First-principles data

formula	case	method	remark	result
α-cristobalite SiO<sub>2</sub>(101) surface with 4.9 single silanol groups per nm²	band of the O-H stretch of weakly hydrogen-bonded OH bonded to Si (the higher in wavenumber of 2 such; 2 modes per cell) at the reacting site before the step Zr-O-H* + HfCl4 → Zr-O-HfCl3* + HCl (earlier: ZrCl4 binds at O-H and loses Cl as HCl, then H2O replaces the grafted group's Cl with OH, releasing HCl (three times)), cell covering 1.6 square nanometres	rev-vdW-DF2	not checked against measurements	infrared intensity I<sub>⊥</sub> (per cell, field perpendicular to the surface plane) 16 km/mol
(OH + H)/Si(100)-(2×1) with one pair on every dimer and all pairs oriented alike along the row	band of the antisymmetric C-H stretch of CH3 bonded to Si (6 modes per cell) at the reacting site after the step O-H* + SiMe3(NMe2) → O-SiMe3* + HNMe2, cell covering 1.2 square nanometres	r²SCAN+rVV10	not checked against measurements; the product may have lower forms	infrared intensity I<sub>⊥</sub> (per cell, field perpendicular to the surface plane) 17 km/mol
β-Si<sub>3</sub>N<sub>4</sub>(0001) with 6.0 NH<sub>2</sub>/nm² and 6.0 NH/nm²	band of the symmetric C-H stretch of CH2 bonded to C and N (mixed with the symmetric C-H stretch of CH3 bonded to N; one mode per cell) at the reacting site before the step N-Hf(NH2)(NEtMe)2* + NH3 → N-Hf(NH2)2(NEtMe)* + HNEtMe (earlier: Hf(NEtMe)4 binds at N-H and loses NEtMe as HNEtMe, then NH3 replaces the grafted group's NEtMe with NH2, releasing HNEtMe), cell covering 1.5 square nanometres	PBEsol	not checked against measurements; rough, from few k-points	infrared intensity per cell, sum of the two in-plane polarizations 200 km/mol
hydroxylated m-HfO<sub>2</sub>(-111) with 2.3 terminal and 2.3 bridging OH groups per nm²	band of the symmetric Si-Cl stretch of Cl bonded to Si (mixed with the Hf-O stretch of O bonded to three Hf and Si; skeletal bend at Si bonded to two Cl, two O and Si; the lower in wavenumber of 2 such; one mode per cell) at the reacting site after the step O-H* + Si2Cl6 → O-Si(SiCl3)Cl2* + HCl (SiCl3 = trichlorosilyl), cell covering 1.3 square nanometres	PBEsol	not checked against measurements; the product may have lower forms	infrared intensity I<sub>⊥</sub> (per cell, field perpendicular to the surface plane) 11 km/mol
amorphous InGaZnO<sub>4</sub> surface with 6.9 OH groups per nm²	band of the bend of OH bonded to Ga and In (one mode per cell) at the reacting site after the step O-H* + O-SiH2(NHtBu)* → (O)2SiH2* + tBuNH2 (earlier: SiH2(NHtBu)2 binds at O-H and loses NHtBu as tBuNH2), cell covering 1.2 square nanometres	r²SCAN+rVV10	not checked against measurements; one small patch, and a learned potential made the glass; the product may have lower forms	infrared intensity I<sub>⊥</sub> (per cell, field perpendicular to the surface plane) 42 km/mol
H-terminated Ge(100)-(2×1) (one H per dimer atom)	band of the bend of GeH bonded to three Ge (2 modes per cell) at the reacting site before the step Ge-H* + HfCl4 → Ge-Cl* + HfHCl3, cell covering 1.3 square nanometres	r²SCAN+rVV10	not checked against measurements	infrared intensity I<sub>⊥</sub> (per cell, field perpendicular to the surface plane) 0.3 km/mol
bare Mo(110)	band of the antisymmetric deformation of CH3 bonded to C (the higher in wavenumber of 2 such; 2 modes per cell) at the reacting site after the step ZnEt2 → ZnEt* + Et*, 1.1 nm² cell	PBEsol	not checked against measurements; the product may have lower forms	infrared intensity I<sub>⊥</sub> (per cell, field perpendicular to the surface plane) 0.9 km/mol